DFT results

| compound | space group | system | method | remark | migration barrier at a hydrostatic volumetric strain of -1.5% [eV] | migration barrier at a hydrostatic volumetric strain of +1.5% [eV] | activation energy for migration under -2% biaxial strain in the (001) plane [eV] | activation energy for migration under +2% biaxial strain in the (001) plane [eV] | diffusion barrier for the most favourable orientation under uniaxial [100] loading, strain -1% [eV] | diffusion barrier for the most favourable orientation under uniaxial [100] loading, strain +1% [eV] |
|---|---|---|---|---|---|---|---|---|---|---|
| rutile GeO2 | P42/mnm | Ag migration by the interstitial mechanism, path: the lowest for long-range travel along one line, charge +2 | r2SCAN | the supercell may bias an open shell's anisotropy; not checked against measurements | 0.303 | 0.319 | 0.277 | 0.281 | 0.362 | 0.355 |